Simulation summary

| Compound | Symmetry | System | Theory | Remark | Largest wavenumber from the one-atom partial Hessian (rest of the lattice frozen) [cm⁻¹] | ν̃_E (intermediate-stiffness axis, all other atoms fixed) [cm⁻¹] | Single-atom vibrational frequency in the softest direction with all other atoms frozen [cm⁻¹] |
|---|---|---|---|---|---|---|---|
| zinc-blende GaAs | - | gallium-nitrogen pair (Ga_As–N_As), charge 0, Cs symmetry, atom: the defect's N, with 4 Ga as neighbours | DFT-r2SCAN | the ground state's spin is unsure; a nearby empty level may soften the modes too much; another spin is lower in r2SCAN | 465 | 441 | 438 |
| 4H-SiC | - | chlorine-phosphorus pair (Cl_C–P_C), 4H polytype, charge 0, Cs symmetry, atom: the defect's P, with 4 Si as neighbours | DFT-r2SCAN | - | 530 | 501 | 422 |
| C | Fd-3m | S on C's site next to interstitial H, charge +1, C3v symmetry, atom: the defect's H, with 1 S as neighbours | DFT-r2SCAN | - | 3131 | 1938 | 1913 |
| wurtzite AlN | P63mc | O on N's site, charge -1, Cs symmetry, atom: the defect's O, with 3 Al as neighbours | DFT-r2SCAN | - | 700 | 549 | 328 |
| zinc-blende InP | F-43m | O on P's site next to Si on In's site, charge +2, Cs symmetry, atom: the defect's O, with 1 Si and 1 In as neighbours | DFT-r2SCAN | the defect has a further local mode, which wasn't calculated | 706 | 267 | 225 |
| cubic Y2O3 | Ia-3 | Al on Y's site next to F on O's site, charge +1, C1 symmetry, atom: the defect's Al, with 4 O as neighbours | DFT-r2SCAN | - | 455 | 418 | 391 |
| diamond cubic Si | Fd-3m | S on Si's site next to interstitial C, charge +1, Cs symmetry, atom: the defect's S, with 1 C and 2 Si as neighbours | DFT-r2SCAN | - | 450 | 319 | 185 |
| wurtzite GaN | P63mc | Mn on Ga's site next to P on N's site, charge +2, C3v symmetry, atom: the defect's P, with 1 Mn and 3 Ga as neighbours | DFT-r2SCAN | - | 414 | 385 | 384 |